Calculated properties

NaLa2C3O9F in P-6m2 by DFT-PBEsol -> static permittivity 10.6
BaZnTe2O7 in Ama2, under 5 GPa by DFT-r2SCAN -> static permittivity 13.4